DFT results

1. ZnSnEu₃Te₅ in R3m, no. 160, +3% isotropic strain within the (0001) plane: PBEsol largest local magnetic moment (spin contribution) 6.862 μB, strain-induced change in total energy 8.795 meV atom⁻¹, average of the two in-plane principal stresses (tension taken as positive) 1.488 GPa
2. FeBi₂TiO₆ in R3̄, no. 148, +3% isotropic strain within the (0001) plane: PBEsol largest local magnetic moment (spin contribution) 3.576 μB, strain-induced change in total energy 17.14 meV atom⁻¹, average of the two in-plane principal stresses (tension taken as positive) 7.986 GPa
3. BeMnSe₂ in P4̄m2, no. 115, spin spiral, turn angle 120°: PBEsol largest local magnetic moment (spin contribution) 4.077 μB, E − E(FM start) -195.0 meV per Mn atom
4. NiVLa₂O₆ in R3̄, no. 148, +0.5% isotropic strain within the (0001) plane: HSE06 (remark: not the ground state) largest local magnetic moment (spin contribution) 1.695 μB